The reaction Si-OH + CH3OH → Si-OCH3 + H2O of one molecule with one Si-OH bond in a-SiO₂ with OH:Si = 1:6 (Si₃₆O₇₅H₆ cell) (at a representative 1.61 Å Si–O bond, with the attacked Si coordinated by 4 O, and the leaving O by 1 H and 1 Si at 122° to that bond) was studied in r2SCAN+rVV10 (remark: this method missed its lab check on reaction energies; the glass is a bond-switching model), where its free energy of reaction (each gas at 1 bar, with the by-product removed to the gas, 25 °C) equals 0.18 eV, its free energy of reaction (each gas at 1 bar, with the by-product removed to the gas, 400 °C) equals 0.29 eV and its free energy of reaction (each gas at 1 bar, with the by-product removed to the gas, 900 °C) equals 0.44 eV.
The reaction Si-H + H2 → Si-H + H2 of one molecule with one Si-H bond in amorphous silicon nitride with excess silicon and 13 at.% incorporated H (SiN:H, simulated as Si₅₂N₅₆H₁₆) (at one 1.5 Å bond picked for a low transition state, with the attacked Si bonded to 1 H, 1 N and 2 Si, and the leaving H to 1 Si) was studied in r2SCAN+rVV10 (remark: this method missed its lab check on reaction energies; the glass is a bond-switching model; an exchange, so it measures only a rearrangement of the glass; the search may have missed a lower form), where its free energy of reaction (each gas at 1 bar, with the by-product removed to the gas, 25 °C) equals 0.00 eV, its free energy of reaction (each gas at 1 bar, with the by-product removed to the gas, 400 °C) equals 0.00 eV and its free energy of reaction (each gas at 1 bar, with the by-product removed to the gas, 900 °C) equals 0.00 eV.
The reaction Zn-O + NH3 → Zn-NH2 + H-O of one molecule with one Zn-O bond in amorphous phase of InGaZnO₄ (one representative 1.97 Å Zn–O bond, attacked Zn bonded to 5 O, leaving O bonded to 1 Ga, 1 Zn and 1 In at 99° and 126° to the bond) was studied in r2SCAN+rVV10 (remark: this method missed its lab check on reaction energies; a learned potential made the glass; other bonds change too; the search is unsure in glasses with a metal; the attacked bond doesn't fully break), where its free energy of reaction (each gas at 1 bar, 25 °C) equals 1.97 eV, its free energy of reaction (each gas at 1 bar, 400 °C) equals 2.63 eV and its free energy of reaction (each gas at 1 bar, 900 °C) equals 3.47 eV.